Simulation summary

Formula & Symmetry & System & Method & Remark & CBM effective mass [m_0] \\
\hline
C6Cl4S4 & P2_1/c & - & r2SCAN+D3(BJ) & - & 1.48 \\
B6As5Sb & Pm & biaxial ε_∥ = -1%, (100) plane & PBEsol & - & 0.30 \\
C6H16O14 & P-1 & -1.5% biaxial strain in the (001) plane, other dimensions held & r2SCAN+D3(BJ) & - & 0.67 \\
Cu2CdSiS2Se2 & C2 & +2.25% shear, axes [100] and [010] & PBEsol+D3(BJ) & - & 0.11 \\
SnO & Pmn2_1 & +1.8% shear, axes [001] and [010] & HSE06+D3(BJ) & doubtful: the differences between the cells may be largely numerical noise or rounding & 0.34 \\
SnSe & P2_1/m & - & rVV10 & doubtful & 0.13 \\
Ga2Al2AsSb3 & C2 & - & r²SCAN & - & 0.16 \\
SbGaCl6 & C2 & - & rev-vdW-DF2 & - & 1.36 \\